Computed values

formula  system  method  remark  core-level C 1s binding energy (from the vacuum level of the adsorbate-free surface, calibrated to one measured line) [eV]
amorphous HfO2 with 6.7 OH per nm²  C atom (in a molecule with no bond to the surface; bonded to H, 2 C and Ru; one of 8 alike) of intact adsorbed Ru(EtCp)2, coverage 0.84 per nm²  HSE06 ΔSCF on r2SCAN+rVV10 geometries  its lab check passed, but had no case like this; one small patch, and a learned potential made the glass  289.25